Simulation summary

1. Pb2HfTiO6 (space group R3m, #160): mBJ mean electron mass 2.01 m_e
2. GaAl5Sb6 (space group Pm, #6), Ga_Sb⁰ (site 3 of 6), 24-atom supercell, referenced to the pure elements: SevenNet-l3i5 (machine-learned potential) defect formation energy 1.04 eV